Calculated properties

formula & system & functional & remark & result \\
\hline
free pair of neutral iodine and tungsten atoms & lowest state found, E(AB) − E(A) − E(B) & scalar-relativistic MP2 & not checked against measurements & E$_{int}$ at R = 0.6 Å 2293.5 eV; E$_{int}$ at R = 0.7 Å 1313.4 eV; E$_{int}$ at R = 0.8 Å 777.8 eV; E$_{int}$ at R = 0.9 Å 481.7 eV; E$_{int}$ at R = 1 Å 308.4 eV; E$_{int}$ at R = 1.1 Å 200.6 eV \\
free pair of neutral palladium and lead atoms & lowest state found, E(AB) − E(A) − E(B) & scalar-relativistic LDA & not checked against measurements; lacks spin-orbit coupling, which matters here & E$_{int}$ at R = 2 Å -0.868 eV; E$_{int}$ at R = 2.2 Å -3.029 eV; E$_{int}$ at R = 2.4 Å -3.529 eV \\
free pair of neutral oxygen and rubidium atoms & lowest state found, E(AB) − E(A) − E(B) & scalar-relativistic r2SCAN & not checked against measurements & E$_{int}$ at R = 1.6 Å 0.323 eV; E$_{int}$ at R = 1.8 Å -1.814 eV; E$_{int}$ at R = 2 Å -2.773 eV \\
an isolated pair of neutral Rb and I atoms & lowest electronic state found, relative to the separate atoms & scalar-relativistic LDA & not checked against measurements & E$_{int}$ at R = 2.2 Å 1.163 eV; E$_{int}$ at R = 2.4 Å -1.495 eV; E$_{int}$ at R = 2.6 Å -2.881 eV \\
free pair of neutral lanthanum and mercury atoms & lowest state found, E(AB) − E(A) − E(B) & scalar-relativistic r2SCAN & not checked against measurements; r2SCAN's free La atom has a configuration that isn't the lowest in CCSD(T) & E$_{int}$ at R = 2 Å 6.754 eV; E$_{int}$ at R = 2.2 Å 2.968 eV; E$_{int}$ at R = 2.4 Å 1.066 eV; E$_{int}$ at R = 2.6 Å 0.143 eV; E$_{int}$ at R = 2.8 Å -0.267 eV; E$_{int}$ at R = 3 Å -0.410 eV \\
free pair of neutral bromine and ruthenium atoms & lowest state found, E(AB) − E(A) − E(B) & scalar-relativistic PBE0 & not checked against measurements & E$_{int}$ at R = 0.7 Å 731.2 eV; E$_{int}$ at R = 0.8 Å 453.6 eV; E$_{int}$ at R = 0.9 Å 286.0 eV; E$_{int}$ at R = 1 Å 179.6 eV; E$_{int}$ at R = 1.1 Å 111.9 eV; E$_{int}$ at R = 1.2 Å 70.03 eV \\
free pair of neutral carbon and ruthenium atoms & lowest state found, E(AB) − E(A) − E(B) & scalar-relativistic r2SCAN & not checked against measurements & E$_{int}$ at R = 0.45 Å 737.0 eV; E$_{int}$ at R = 0.5 Å 545.8 eV; E$_{int}$ at R = 0.6 Å 310.5 eV; E$_{int}$ at R = 0.7 Å 176.2 eV; E$_{int}$ at R = 0.8 Å 96.52 eV; E$_{int}$ at R = 0.9 Å 50.91 eV \\
free pair of neutral chromium and silver atoms & lowest state found, E(AB) − E(A) − E(B) & scalar-relativistic ωB97M-V & not checked against measurements & E$_{int}$ at R = 1.2 Å 54.30 eV; E$_{int}$ at R = 1.3 Å 36.37 eV; E$_{int}$ at R = 1.4 Å 23.67 eV; E$_{int}$ at R = 1.5 Å 15.40 eV; E$_{int}$ at R = 1.6 Å 9.936 eV; E$_{int}$ at R = 1.8 Å 3.617 eV \\
free pair of neutral titanium and zirconium atoms & lowest state found, E(AB) − E(A) − E(B) & scalar-relativistic r2SCAN & not checked against measurements & E$_{int}$ at R = 0.25 Å 9227.8 eV; E$_{int}$ at R = 0.3 Å 6110.9 eV; E$_{int}$ at R = 0.35 Å 4169.1 eV; E$_{int}$ at R = 0.4 Å 2870.0 eV; E$_{int}$ at R = 0.45 Å 2051.0 eV; E$_{int}$ at R = 0.5 Å 1510.3 eV \\
free pair of neutral lutetium and tungsten atoms & lowest state found, E(AB) − E(A) − E(B) & scalar-relativistic Hartree-Fock & not checked against measurements; lacks spin-orbit coupling, which matters here & E$_{int}$ at R = 1.8 Å 8.137 eV; E$_{int}$ at R = 2 Å 4.165 eV; E$_{int}$ at R = 2.2 Å 1.986 eV \\
free pair of neutral phosphorus and gallium atoms & lowest state found, E(AB) − E(A) − E(B) & scalar-relativistic ωB97M-V & not checked against measurements & E$_{int}$ at R = 1.1 Å 42.99 eV; E$_{int}$ at R = 1.2 Å 27.86 eV; E$_{int}$ at R = 1.3 Å 17.67 eV; E$_{int}$ at R = 1.4 Å 10.73 eV; E$_{int}$ at R = 1.5 Å 6.066 eV; E$_{int}$ at R = 1.6 Å 2.998 eV \\
free pair of neutral selenium and gold atoms & lowest state found, E(AB) − E(A) − E(B) & scalar-relativistic Hartree-Fock & not checked against measurements & E$_{int}$ at R = 0.35 Å 9209.7 eV; E$_{int}$ at R = 0.4 Å 6341.2 eV; E$_{int}$ at R = 0.45 Å 4478.5 eV; E$_{int}$ at R = 0.5 Å 3192.1 eV; E$_{int}$ at R = 0.6 Å 1680.9 eV; E$_{int}$ at R = 0.7 Å 957.8 eV \\
an isolated pair of neutral As and Y atoms & lowest electronic state found, relative to the separate atoms & scalar-relativistic ωB97M-V & not checked against measurements & E$_{int}$ at R = 0.7 Å 626.9 eV; E$_{int}$ at R = 0.8 Å 380.2 eV; E$_{int}$ at R = 0.9 Å 243.3 eV; E$_{int}$ at R = 1 Å 160.1 eV; E$_{int}$ at R = 1.1 Å 106.5 eV; E$_{int}$ at R = 1.2 Å 70.81 eV \\
free pair of neutral argon and tin atoms & lowest state found, E(AB) − E(A) − E(B) & scalar-relativistic PBE0 & not checked against measurements & E$_{int}$ at R = 0.6 Å 958.6 eV; E$_{int}$ at R = 0.7 Å 568.0 eV; E$_{int}$ at R = 0.8 Å 348.1 eV; E$_{int}$ at R = 0.9 Å 224.2 eV; E$_{int}$ at R = 1 Å 150.3 eV; E$_{int}$ at R = 1.1 Å 103.2 eV \\
free pair of neutral aluminum and silver atoms & lowest state found, E(AB) − E(A) − E(B) & scalar-relativistic PBE0 & not checked against measurements & E$_{int}$ at R = 1.8 Å 1.414 eV; E$_{int}$ at R = 2 Å -0.659 eV; E$_{int}$ at R = 2.2 Å -1.552 eV \\
free pair of neutral calcium and ruthenium atoms & lowest state found, E(AB) − E(A) − E(B) & scalar-relativistic r2SCAN & not checked against measurements & E$_{int}$ at R = 0.25 Å 9225.4 eV; E$_{int}$ at R = 0.3 Å 6143.1 eV; E$_{int}$ at R = 0.35 Å 4181.0 eV; E$_{int}$ at R = 0.4 Å 2903.2 eV; E$_{int}$ at R = 0.45 Å 2086.2 eV; E$_{int}$ at R = 0.5 Å 1537.6 eV \\